First-principles data

orthorhombic Ba₂SnBi₂ (Immm) by SevenNet-0 (machine-learned potential) → heat of formation -0.82 eV atom⁻¹
rhombohedral Sr₃Ca₅(112̄0) slab (R3̄m), 4.0 Å slab by DFT (r2SCAN) (remark: doubtful) → mean density of states in a window of roughly ±0.2 eV centred on EF 1.726 states/eV per atom
hexagonal Y₃Sc₂Sb₃ (P6₃/mcm), La_Y, 5.56% La doping by DFT (r2SCAN) → mean density of states in a window of roughly ±0.4 eV centred on EF 0.772 states/eV per atom
Ta2WMoO11 (R3m), sheet, 2 layers by r²SCAN+rVV10 (remark: doubtful) → directional harmonic mean hole mass ⟨1/mh*⟩⁻¹ 1.634 m_e
trigonal W₅MoN₆ (P3m1), neutral Va_N (site 2 of 6), 48-atom supercell, referenced to the pure elements by DFT (PBEsol) → defect formation enthalpy ΔHf 1.78 eV
orthorhombic SrRh₂Sn₂ (Cmme), Sb_Sn (5-fold site), on 1 of 12 sublattice sites by DFT (r2SCAN) → unit cell dimension a 6.399 Å, b 6.410 Å, c-axis lattice parameter 10.79 Å, avg. dopant–NN distance (5 neighbors) 2.613 Å, ΔV_atom/V_atom -0.148 %
LaLuAl2O6 (P4/mmm) by DFT (r2SCAN) → directional harmonic mean hole mass ⟨1/mh*⟩⁻¹ 0.839 m_e, energy of mixing ΔE_mix (reference states: LaAlO₃ and LuAlO₃, both in space group Pm3̄m) 8.731 meV per atom
trigonal CsYCdBr₆(112̄0) slab (P312), 14.3 Å slab by vdW-DF-cx → CBM depth below vacuum 3.82 eV
tetragonal Y₂Ni₃ZnGa₄ (P4̄m2), neutral Ni_Y, 30 atoms/cell by DFT (PBEsol) → mean density of states in a window of roughly ±0.4 eV centred on EF 0.622 states/eV per atom
monoclinic VTaC₂(100) slab (C2/m), 12.9 Å slab by vdW-DF → work function Φ 3.79 eV
monoclinic In₂Po₅ (C2/m), 2D sheet, 2L by r²SCAN+D3(BJ) → calculated direct gap Eg,dir 1.157 eV
monoclinic Hf₂ZrV₂Se₁₀ (C2/m), 2D sheet, layer number N = 1 by r²SCAN+rVV10 → mean density of states in a window of roughly ±0.2 eV centred on EF 0.272 states/eV per atom, spin polarization P close to the Fermi level 61.21 %, maximum local spin moment 1.454 μB
orthorhombic TaRuSi (Pnma), neutral Ru_Ta, 24 atoms/cell by DFT (PBEsol) → mean density of states in a window of roughly ±0.4 eV centred on EF 0.564 states/eV per atom
monoclinic TiMo₃S₅Se₃ (Cm), As_Se (site 2 of 3), on 1 of 6 sublattice sites by DFT (LDA) → mean density of states in a window of roughly ±0.4 eV centred on EF 0.518 states/eV per atom
tetragonal InGa₅Sb₆ (P4̄m2), Al_Ga (site 3 of 3), on 1 of 10 sublattice sites by r²SCAN+SOC (remark: doubtful: it includes the strain energy of another functional's geometry) → substitutional energy -0.05 eV
monoclinic Be₂Sn₂PAs₃ (C2), S_P, on 1 of 6 sublattice sites by hybrid DFT (HSE06) → calculated largest Eg near the Fermi energy 1.301 eV, calculated energy of the lowest unoccupied state relative to the highest occupied state 0.000 eV
orthorhombic AgS₂ (Fmmm), 2D sheet, 2L by r²SCAN+rVV10 → CBM depth below vacuum 5.40 eV
orthorhombic La₂Pt₄InSi₃ (C222), Zn_Si (4-fold site), on 1 of 9 sublattice sites by vdW-DF (remark: doubtful: it includes the strain energy of another functional's geometry) → substitutional energy -0.41 eV
tetragonal EuC₂(100) slab (I4/mmm), 7.6 Å slab by DFT (PBEsol) → net magnetization 2.25 μB per atom
RbNiBr3 (P63/mmc), (10-10) surface, 12.5 Å film by HISS (remark: not the ground state) → CBM depth below vacuum 2.54 eV
monoclinic TaNb₃Ni₂Si₄ (Cm) by MACE-MPA-0 (machine-learned potential) → heat of formation -0.69 eV atom⁻¹
orthorhombic BaBiAgSSe₂ (Cmcm) by PET-OMAD-S+D3(BJ) (machine-learned potential) → heat of formation -0.97 eV atom⁻¹
tetragonal EuMoO₄(001) slab (I4₁/a), 8.6 Å slab by hybrid DFT (HSE06) → maximum local spin moment 6.776 μB
rhombohedral NaLi₂MoF₆ (R3̄), Cl_F, on 1 of 24 sublattice sites by DFT (r2SCAN) → net spin magnetic moment per cell 12 μB, maximum local spin moment 1.982 μB